DFT results

[DFT-PBE] LiMn2Ge3 [I41/amd]: computed band gap on the k-point mesh, which may exceed the true gap (0 if below 0.1 eV) = 0.00 eV
[PBE+U] CrTaO3F2 [Cmcm]: computed band gap on the k-point mesh, which may exceed the true gap (0 if below 0.1 eV) = 1.75 eV
[DFT-PBE] DyCrSe3 [Pnma, #62] (remark: 4f levels left out): computed band gap on the k-point mesh, which may exceed the true gap (0 if below 0.1 eV) = 0.11 eV
[DFT-r2SCAN] KMnCrF6 [Imma, #74]: computed band gap on the k-point mesh, which may exceed the true gap (0 if below 0.1 eV) = 0.88 eV
[DFT-PBE] Ho2Co3Si10 [P4/mbm, #127] (remark: 4f levels left out): computed band gap on the k-point mesh, which may exceed the true gap (0 if below 0.1 eV) = 0.00 eV
[DFT-r2SCAN] NaMgVO4 [Cmcm, #63]: computed band gap on the k-point mesh, which may exceed the true gap (0 if below 0.1 eV) = 3.68 eV
[DFT-r2SCAN] BaMn2V2O8 [R-3, #148]: computed band gap on the k-point mesh, which may exceed the true gap (0 if below 0.1 eV) = 1.98 eV
[DFT-r2SCAN] ordered Ba0.25Sr0.75MnO3 [P-6m2, #187]: computed band gap on the k-point mesh, which may exceed the true gap (0 if below 0.1 eV) = 2.14 eV
[PBE+U] Dy10Gd3Rh4Cu7 [R3m, #160] (remark: 4f levels left out): computed band gap on the k-point mesh, which may exceed the true gap (0 if below 0.1 eV) = 0.00 eV
[DFT-PBE] Ti4CrC5 [C2/m]: computed band gap on the k-point mesh, which may exceed the true gap (0 if below 0.1 eV) = 0.00 eV
[DFT-r2SCAN] Mg6CrNi3O12 [R32]: computed band gap on the k-point mesh, which may exceed the true gap (0 if below 0.1 eV) = 0.00 eV
[DFT-r2SCAN] Sm2CoPtO6 [P21/c, #14] (remark: 4f levels left out): computed band gap on the k-point mesh, which may exceed the true gap (0 if below 0.1 eV) = 1.38 eV